Calculated properties

K3DyF6 (space group P-31m) | r2SCAN (remark: 4f levels left out) | computed band gap 7.17 eV
L10 CrPt (space group P4/mmm), (100) surface | r2SCAN | surface energy 2.55 J/m2
Ba<sub>3</sub>MgO<sub>4</sub> (space group Pmc2<sub>1</sub>, No. 26) | r2SCAN | computed least direct gap 3.35 eV
LaNi (space group Cmcm, No. 63) | r2SCAN | formation energy -0.26 eV/atom [expt.: formation enthalpy -49.6 kJ/mol (CrB type)]